DFT results

monoclinic Y$_{2}$Cu$_{3}$AlGa [Cm] by WC (remark: doubtful: it includes the strain energy of another functional's geometry) -> formation energy per atom -0.4 eV atom⁻¹
cubic Fe$_{2}$Al$_{3}$Si [Fd-3m] by LDA (remark: doubtful: it includes the strain energy of another functional's geometry) -> formation energy per atom -0.4 eV atom⁻¹
monoclinic ordered Ga$_{0.375}$Al$_{0.625}$P$_{0.125}$As$_{0.875}$ [Pm] by PBEsol -> formation energy per atom -0.4 eV atom⁻¹
Si2CSn [Fmm2] by PBEsol -> formation energy per atom 0.4 eV atom⁻¹
orthorhombic ordered In$_{0.75}$Al$_{0.25}$P$_{0.5}$Sb$_{0.5}$ [Amm2] by BEEF-vdW (remark: doubtful: it includes the strain energy of another functional's geometry) -> formation energy per atom -0.1 eV atom⁻¹
tetragonal Ta$_{3}$Mo$_{2}$ [I4/mmm] by r2SCAN -> formation energy per atom -0.2 eV atom⁻¹
monoclinic Sc$_{4}$SbTeSeS [P2/m] by HSE06 -> formation energy per atom -1.5 eV atom⁻¹
rhombohedral Cs$_{2}$K$_{2}$HgSb$_{2}$ [R-3m] by TM (remark: doubtful: it includes the strain energy of another functional's geometry) -> formation energy per atom -0.4 eV atom⁻¹
orthorhombic ordered CdSn$_{2}$Se$_{0.5}$S$_{2.5}$ [Amm2] by HSE06 (remark: doubtful: it includes the strain energy of another functional's geometry) -> formation energy per atom -0.4 eV atom⁻¹
monoclinic Pt$_{16}$BiSb [C2/m] by HSE06 -> formation energy per atom -0.1 eV atom⁻¹
tetragonal MgMnAu$_{2}$ [P4/mmm] by LDA (remark: doubtful: it includes the strain energy of another functional's geometry) -> formation energy per atom -0.2 eV atom⁻¹
rhombohedral ordered Cs$_{0.8}$K$_{0.2}$H [R-3m] by r2SCAN -> formation energy per atom -0.3 eV atom⁻¹